r2SCAN+rVV10 gives XeF2 adsorbed on TiN(111), with a full layer of O in the places of the next N (coverage 1.08 per nm², intact) (remark: an idealized termination; at best metastable, as a reacted form is lower in r2SCAN+rVV10) a deformation energy of the surface of 0.01 eV, a deformation energy of the adsorbate of 0.00 eV, an interaction energy of the deformed adsorbate and surface of -0.32 eV, a nonlocal dispersion term of the adsorption energy of -0.21 eV, a zero-point energy change on adsorption of 0.01 eV and a highest harmonic wavenumber of the adsorbate of 539 cm-1. r2SCAN+rVV10 gives the ligand transfer F* + Hhfac → hfac* + HF, which hands hfac to a top Zr atom (originally bonded to 5 F and 3 O) on fluorinated (1̄11) facet of m-ZrO₂ carrying 18.0 F per square nanometre (A = 1.33 nm² per surface cell) (remark: the starting site has a lower form; the surface is metastable, as it has a lower form) a Bader charge of the reacting Zr atom at the transition state of 2.79 e, a Bader charge of the reacting F atom at the transition state of -0.75 e and a Bader charge of the reacting H atom at the transition state of 0.77 e. PBEsol on r2SCAN+rVV10 geometries predicts that perovskite-phase SrTiO₃ with 2 yttrium substituted for strontium and 1 strontium vacancy for every 8 formula units (lowest arrangement found, stress-free, space group Pmm2, pseudocubic axes a ≤ b ≤ c) (remark: not checked against measurements) has a mean Born effective charge of Sr along a of 2.50 e, a mean Born effective charge of Sr along b of 2.52 e, a mean Born effective charge of Sr along c of 2.70 e, a mean Born effective charge of Y along a of 4.02 e, a mean Born effective charge of Y along b of 3.99 e and a mean Born effective charge of Y along c of 3.58 e. r2SCAN-D4//ωB97X-D3(BJ) predicts that gas-phase negative ion formation via e⁻ + TaO₂F → TaOF + O⁻ (remark: not checked against measurements) has a thermochemical threshold energy at 0 K of 5.45 eV. HISS predicts that V_O near the a-Al₂O₃/a-InGaZn₄O₇ interface (0.2 Å into the amorphous Al2O3 from interface 1, total charge 0, reaction: the O vacancy + H2 → 2 H on its cations) (remark: one path at one site in one model; not checked against measurements) has a forward barrier of 0.50 eV, a reverse barrier of 1.63 eV and a reaction energy (final less initial state) of -1.14 eV. rev-vdW-DF2 gives the CH₃C(O)₂CHC(CH)O + O → CH₃C(O)₂CHC(C)O + OH reaction with all species adsorbed on Ru(101̄1) a C-H distance in the transition state (breaking bond) of 1.34 Å, a H-O distance in the transition state (forming bond) of 1.33 Å, a magnitude of the transition state's imaginary frequency (rigid slab) of 1593 cm-1, a net Bader charge on the adsorbate in the transition state of -2.49 e and a zero-point correction to the forward barrier of -0.12 eV. ωB97M-V//ωB97X-D3(BJ) gives gaseous ZrCl(NEt2) (name: chloro(diethylamido)zirconium) (remark: not checked against measurements; a ground state's spin is unsure) an adiabatic electron affinity of 0.88 eV. rev-vdW-DF2 predicts that a 5-layer stack of BN in Ab Ca Ab Ba Ab stacking (stacking sequence read from the bottom up, capital letters denote anions) (remark: not checked against measurements) has a lattice constant (fixed at the lone layer's) of 2.509 Å, an interlayer binding energy (per interface) of 21.24 meV/Å², an electrostatic potential step (vacuum above minus below) of 5.0 mV and an out-of-plane 2D polarization (positive upward) of 0.044 pC/m. rev-vdW-DF2 on r2SCAN+rVV10 geometries gives Ir adatom on free-standing single-layer 1H-MoS₂ with a 21.8° tilt boundary of 5- and 7-fold rings containing S-S bonds (remark: the same calculation in r2SCAN+rVV10 missed its lab check; the path didn't fully converge) an energy relative to the free atom (at the transition state for passing through) of -6.01 eV and an energy relative to an adatom on the pristine sheet (at the transition state for passing through) of -2.56 eV. rev-vdW-DF2 gives CH3NHCH adsorbed on Ir(111) (remark: this method missed its lab check) a formation energy (against CH4(g), NH3(g) and H2(g)) of 0.89 eV. r2SCAN on r2SCAN+rVV10 geometries predicts that wurtzite Al₀.₅₀₀Mg₀.₂₅₀Hf₀.₂₅₀N, 180° domain wall, (101̄0) wall plane (inversion domain boundary of zigzag IDB* type, one randomly generated alloy arrangement with 216 sites) (remark: not checked against measurements) has a wall energy of 157 mJ/m² and a mean barrier for the wall to move one step, held flat of 225 mJ/m². r2SCAN+rVV10 predicts that polar orthorhombic (Pca21) Hf₀.₅Zr₀.₅O₂ with In on 12.5% of the cation sites and compensating vacancies on 3.12% of the O sites (no applied stress, Hf₁₄Zr₁₄In₄O₆₂ quasirandom supercell (one configuration), homogeneous reversal via polar-spacer layer interchange) (remark: not checked against measurements) has a switching barrier of 44.1 meV per formula unit, an energy of the reversed state relative to the start, with the dopants left in place of 31.1 meV per formula unit and a spontaneous polarization (half the charge switched along c) of 42.1 μC/cm². PBEsol predicts that a random distribution of interstitial oxygen in IrAl in Pm3̄m (concentration of 6.1 per 100 host sites) (remark: a cell changed shape, which a film might not allow; not fully relaxed) has a typical distance from O to the nearest O of 3.48 Å, a typical distance from O to the nearest Al of 1.81 Å, a typical distance from O to the nearest Ir of 2.05 Å, a typical distance from Al to the nearest Al of 2.92 Å, a typical distance from Al to the nearest Ir of 2.51 Å and a typical distance from Ir to the nearest Ir of 2.93 Å. scalar-relativistic PBE0 predicts that a two-atom system of uncharged Fe and Cd in free space (lowest-energy state found, separate α and β spatial orbitals) (remark: unlike r2SCAN's) has a net number of unpaired spins (1.4 Å apart) of 4. r2SCAN with half a core hole predicts that an O atom (neighbours Ga at 1.87 Å (which has 4 O), In at 2.15 Å (6 O), In at 2.19 Å (6 O); 3.26 Å from the defect) at an O vacancy (charge +2; the missing O was bonded to 1 In and 2 Ga; nearest metals Ga at 1.8 Å, In at 2.3 Å, Ga at 2.7 Å, Ga at 2.8 Å and In at 3.2 Å) in amorphous In-Ga oxide (In:Ga = 1:1) (remark: such values missed their lab check; a learned potential made the glass; includes a lasting rearrangement of the glass) has a shift of the onset of the O K-edge absorption (relative to the same atom without the defect) of -1.05 eV and a shift of the centroid of the O K-edge absorption (relative to the same atom without the defect) of 0.22 eV. CCSD(T)-corrected RPA+rSE//r2SCAN+rVV10 gives SiCl₄ on the Si(100)-(2×1):F surface, one F on every dimer atom (non-dissociative adsorption, θ = 0.85 nm⁻²) (remark: not checked against measurements) an adsorption energy (negative if bound) of -0.27 eV. ωB97M-V with measured sublimation enthalpies gives the reaction Mo((CH3)3CN)2(N(CH3)2)2(g) + 9 CH3CH2OH(g) → Mo(s) + 9 CH3CHO(g) + 2 N2(g) + 12 CH4(g) (remark: this method missed its lab check) a reaction enthalpy at 298 K of -2.34 eV. optB88-vdW//r2SCAN+rVV10 gives MoO2Br2 adsorbed on a full inhibitor layer of bis(dimethylamino)dimethylsilane (bound by SiMe2(NMe2)2 + H* → SiC4H12N* + C2H7N; 1.8 per nm²), less one molecule per cell, on amorphous Al₂O₃ with 7.2 OH per 100 Å² of surface (slab cell with a surface area of 1.11 nm²) (remark: not checked against measurements; includes a rearrangement of the surface; one patch of a glass that a learned potential made; the slab has a lower form) a molecular adsorption energy (negative if bound) of -1.48 eV. r2SCAN with HSE06 band edges gives Mo at an interstitial site in trigonal LiNbO₃ (remark: a lower state may be missing; a further charge may be stable) a lowest stable charge of 0.00 e. r2SCAN on r2SCAN+rVV10 geometries gives intact adsorbed B2H6 on hydroxylated monoclinic HfO2(-111), with 2.3 terminal OH and 2.3 bridging OH per nm² (coverage 0.76 per nm²) (remark: at best metastable, as a reacted form is lower) a shift of the vacuum level by the adsorbate (relative to the adsorbate-free surface) of -0.09 eV. r2SCAN+rVV10//rev-vdW-DF2 predicts that the reaction W(CH3NCH2)(N(CH3)2)* → W(N(CH3)2)* + CH3NCH2* on W(110) (remark: the same calculation in rev-vdW-DF2 missed its lab check) has an activation barrier from the adsorbed reactant of 1.29 eV. r2SCAN+rVV10 predicts that one CO2 molecule in methylated silica glass (SiCOH) with equal numbers of methyl groups and Si atoms (simulation cell Si₂₂C₂₂O₃₃H₆₆) (single-cell bottleneck, center-to-nearest-atom distance 1.48 Å in the pristine glass, closest approach 2.48 Å between O and H, evaluated at the transition state) (remark: the glass is a bond-switching model) has a harmonic wavenumber of the guest with the glass held still (highest mode) of 2410 cm-1, a harmonic wavenumber of the guest with the glass held still (2nd highest mode) of 1360 cm-1, a harmonic wavenumber of the guest with the glass held still (3rd highest mode) of 630 cm-1, a harmonic wavenumber of the guest with the glass held still (4th highest mode) of 630 cm-1, a harmonic wavenumber of the guest with the glass held still (5th highest mode) of 150 cm-1 and a harmonic wavenumber of the guest with the glass held still (6th highest mode) of 130 cm-1. r2SCAN+rVV10 gives perovskite CaTiO3 with 3 Zr for Ti in 8 formula units (one quasi-random cell, stress-free, space group P1, pseudocubic axes a ≤ b ≤ c) (remark: this method missed its lab check; the cell is polar, so this may be a frozen ferroelectric's response) a soft-mode frequency along a of 84 cm-1, a soft-mode frequency along b of 95 cm-1, a soft-mode frequency along c of 216 cm-1, a soft-mode share of the ionic permittivity along a of 0.13, a soft-mode share of the ionic permittivity along b of 0.40 and a soft-mode share of the ionic permittivity along c of 0.12. RPBE on rescaled r2SCAN geometries gives a neutral vacant Si site in Pd₂Si in P6̄2m (most stable Si vacancy, Si chemical potential set to that of the pure element) (remark: not checked against measurements) a defect formation energy of 2.10 eV. harmonic transition-state theory on optB88-vdW//rev-vdW-DF2 gives *Al(Me-amd)I → *AlI + *Me-amd on CoAl(110) (Al/Co termination) (Me-amd: N,N'-dimethylacetamidinate) (remark: the same calculation in rev-vdW-DF2 missed its lab check on barriers; a bond is so stretched that an adsorbate may be little more than its pieces; the barrier may be far too high, as the path may not begin at the reactant's lowest pose) a log10 of the forward rate constant in s⁻¹ (200 °C) of 0.4, a log10 of the forward rate constant in s⁻¹ (300 °C) of 2.1 and a log10 of the forward rate constant in s⁻¹ (400 °C) of 3.2. ωB97M-V/SMD//B3LYP-D4 gives the second transition state in the aqueous cleavage of the Si-C bond of Si(OH)3-CH2SiH3 (a cluster model of SiC or SiCO) by F⁻ (2 further explicit waters, etchant at 1 mol/L, associative path; at this point: Si-C breaks and H transfer) a Si-C Wiberg bond order (bond to the leaving group) of 0.14, an intrinsic atomic orbital charge on the central Si of 1.96 e and an intrinsic atomic orbital charge on the leaving C of -1.23 e. harmonic transition-state theory on r2SCAN+rVV10//rev-vdW-DF2 predicts that the elementary step Al(CH₃)₂ClF* → Al(CH₃)₂Cl* + F* on the Al-terminated (110) surface of γ-TiAl (remark: the same calculation in rev-vdW-DF2 missed its lab check on barriers; the slab's lower magnetic state isn't used) has a log10 of the forward rate constant in s⁻¹ (200 °C) of -0.5, a log10 of the forward rate constant in s⁻¹ (300 °C) of 1.9, a log10 of the forward rate constant in s⁻¹ (400 °C) of 3.7 and a log10 of the backward rate constant in s⁻¹ (300 °C, per site at unit coverages) of 5.7. ωB97M-V//ωB97X-D3(BJ) gives gaseous RhClBr⁻ (anion of: bromochlororhodium) a ground-state spin multiplicity of 3. ωB97M-V//ωB97X-D3(BJ) gives the gas-phase addition MoO2(acac)2 + NH3 → MoO(acac)2(NH2)(OH) (acac: acetylacetonate) (remark: not checked against measurements) a reaction enthalpy at 298 K of 68.9 kJ/mol, a Gibbs energy of reaction at 100 °C and 1 bar of 127.1 kJ/mol, a Gibbs energy of reaction at 200 °C and 1 bar of 142.2 kJ/mol, a Gibbs energy of reaction at 300 °C and 1 bar of 156.9 kJ/mol and a Gibbs energy of reaction at 400 °C and 1 bar of 171.3 kJ/mol. rev-vdW-DF2 gives adsorbed AlH₂(CH₃) on Al-terminated θ-CuAl₂(001) (remark: this method missed its lab check on binding energies) a harmonic free energy of adsorption at 10 Pa (200 °C) of -0.57 eV, a harmonic free energy of adsorption at 10 Pa (300 °C) of -0.31 eV and a harmonic free energy of adsorption at 10 Pa (400 °C) of -0.05 eV. r2SCAN predicts that brittle cleavage parallel to the (110) crystallographic plane of LiF in Fm3̄m (both surfaces Li–F terminated, initial interplanar distance 1.41 Å at the cleavage plane) has a rigid separation energy (at a rigid opening of 0.15 Å) of 0.071 J/m², a rigid separation energy (at a rigid opening of 0.3 Å) of 0.240 J/m², a rigid separation energy (at a rigid opening of 0.45 Å) of 0.453 J/m², a rigid separation energy (at a rigid opening of 0.56 Å) of 0.619 J/m², a rigid separation energy (at a rigid opening of 0.6 Å) of 0.680 J/m² and a rigid separation energy (at a rigid opening of 0.8 Å) of 0.967 J/m². ωB97M-V//ωB97X-D3(BJ) predicts that gaseous Si(CH2SiMe3)F3 (name: trifluoro(trimethylsilylmethyl)silane) (remark: not checked against measurements) has a vertical ionization energy of 10.78 eV and an adiabatic ionization energy of 9.63 eV.